Computed values

| crystal | space group | theory | result |
|---|---|---|---|
| KAgBeCl4 | P21/m, monoclinic | r2SCAN+rVV10 | average Bader volume per K atom 20.9 Å3; average Bader volume per Ag atom 19.4 Å3; average Bader volume per Be atom 1.8 Å3; average Bader volume per Cl atom 29.6 Å3 |
| pseudobrookite Ga2TiO5 | - | DFT (r2SCAN) | electron effective mass 1.70 m_0 |
| K4H3F | Pm-3m, cubic | DFT (r2SCAN) | electric field gradient (EFG) Vzz at hydrogen nuclei 0.00 ×10²¹ V/m²; electric field gradient (EFG) Vzz at fluorine nuclei 0.00 ×10²¹ V/m² |
| Mg6AgIn3 | P21/m, monoclinic | DFT (r2SCAN) | average QTAIM charge of Mg 1.33 e; average QTAIM charge of Ag -3.09 e; average QTAIM charge of In -1.63 e |